First-principles data

| formula | symmetry | case | functional | result |
|---|---|---|---|---|
| Ga1 Li1 S1 Se1 | - | two-dimensional structure | PBE | D(E) averaged from about 0.2 eV below to about 0.2 eV above E_F 1.331 states/eV per atom |
| Ga2CS | R3m | +2% uniaxial strain along [0001] | GW (G₀W₀@PBE) | calculated min. direct gap 1.850 eV |